{"formula": "the reaction Co(tmeda)(C2H4)Cl* → Co(tmeda)Cl* + C2H4* on Al/Co-terminated CoAl(110)", "case": "tmeda: tetramethylethylenediamine", "xc": "harmonic transition-state theory on RPBE//rev-vdW-DF2", "remark": "may include the slab's own magnetism", "log10 of the site-normalized backward rate constant in s⁻¹ at unit coverages, 300 °C": 5.4}
{"formula": "the reaction COH* → OH* + C* on Si-terminated TaSi2(10-12)", "xc": "harmonic transition-state theory on RPBE//rev-vdW-DF2", "remark": "the surface itself rearranges", "log10 of the site-normalized backward rate constant in s⁻¹ at unit coverages, 300 °C": -0.3}
{"formula": "reaction MoCp(NO)* → Mo(NO)* + (Cp)* on Mo(110)", "xc": "harmonic transition-state theory on rev-vdW-DF2", "remark": "this method missed its lab check on barriers; a ligand is bound by another atom than usual; the path may rise further; only an estimate, as no saddle converged", "log10 of the site-normalized backward rate constant in s⁻¹ at unit coverages, 300 °C": 6.1}
{"formula": "CNH* → NH* + C* on Si-terminated NiSi2(111)", "xc": "harmonic transition-state theory on rev-vdW-DF2", "remark": "this method missed its lab check on barriers; the surface itself rearranges; a lower minimum than the products' lies just after the saddle", "log10 of the site-normalized backward rate constant in s⁻¹ at unit coverages, 300 °C": 6.4}